DFT results

[SevenNet-l3i5 (machine-learned potential)] molybdenum silicide Mo₂Si (space group I4/mcm): ΔEf = -0.38 eV/atom
[MACE-MPA-0 (machine-learned potential)] MgZn₃S₂Se₂ (space group R3m), -1% strain applied along the [0001] axis: atomic volume = 22.7 Å3/atom
[PET-OMAD-S (machine-learned potential)] SrCaAuCu (space group Amm2): atomic volume = 25.7 Å3/atom
[PBEsol] SnZnSeTe (space group Pm): atomic volume = 28.1 Å3/atom
[HISS+SOC] copper zinc gallium selenide CuZnGaSe₃ (space group Cm): theoretical energy band gap = 1.60 eV
[PBEsol] In₅GaAs₂Sb₄ (space group C2) (remark: without LO-TO splitting): highest optical phonon frequency at Γ = 214 cm^-1
[r2SCAN] InGa₂NAs₂ (space group Cm): theoretical density = 5.812 g/cm³, mean nearest-neighbour distance = 2.183 angstrom, a = 12.77 angstrom, lattice parameter b = 3.808 angstrom, c-axis lattice parameter = 5.373 angstrom, β (conventional cell) = 113.9 °
[r2SCAN] Hf₃Ru₆In₂Ga intermetallic (space group Immm): atomic volume = 16.1 Å3/atom
[r2SCAN] barium calcium zinc sulfide BaCaZnS₃ (space group Cmcm): ΔEf = -1.96 eV/atom
[r2SCAN] GaAlAsSb (space group Pmc21): theoretical smallest direct gap = 0.544 eV
[PBEsol] Ag4TiTe4 (space group I-42m), -4.5% biaxial strain in the (110) plane (remark: without LO-TO splitting): highest optical phonon frequency at Γ = 275 cm^-1
[PBEsol] titanium platinum palladium silicide Ti₂PtPdSi₂ (space group Pmn2₁) (remark: without LO-TO splitting): highest optical phonon frequency at Γ = 434 cm^-1